compound & space group & case & functional & result \\
\hline
V₉CON₇ & P6̄m2 & spin-orbit: if heavy & phonons alone in r²SCAN, at 300 K & phonon-limited resistivity at 300 K 22.37 μΩ cm; mean free path of electrons at 300 K in r2SCAN, with any correction for spin-orbit coupling 35.8 nm \\
V₄NiB₄ & C2/m & spin-orbit: if heavy & phonons alone in r²SCAN, at 300 K & phonon-limited resistivity at 300 K 25.71 μΩ cm; mean free path of electrons at 300 K in r2SCAN, with any correction for spin-orbit coupling 5.9 nm \\
Gd₂Fe₃Ni₇ & Cmmm & - & phonons alone in PBEsol, with the spins held in order, at 300 K & phonon-limited resistivity at 300 K 18.26 μΩ cm; phonon-limited mean free path of electrons at 300 K 13.3 nm \\